NpMo2O6 in P42/mnm, #136 by r2SCAN+U → minimum molybdenum–oxygen bond distance d_min 2.09 Å, minimum neptunium–oxygen bond distance d_min 2.12 Å